Crystal & Symmetry & Functional & C_abs/V of a small sphere in water (400–700 nm) [μm²/μm³] & C_abs/V of a small sphere in water (700–1350 nm) [μm²/μm³] \\
\hline
Y2RuIn3 & P63/mmc & r2SCAN meta-GGA & 14 & 4.7 \\